Task: estimate the Stillinger-Weber (force field) result for ordered Cd0.4Hg0.6Te (space group #119).
Answer: lowest optical phonon at the zone centre (negative if imaginary) 31.96 cm⁻¹

Q: What does PBEsol give for K2HfCu2S4 (space group C2/m)?
A: The formation energy is -1.15 eV per atom.

Task: estimate the PBEsol result for TiNbPt3Al3 (space group #25).
Answer: formation energy -0.66 eV per atom

Q: What does LDA give for C5H5NTe3 (space group P-1) (+2.4% biaxial strain in the (001) plane, other dimensions held)?
A: The computed smallest direct gap is 0.438 eV.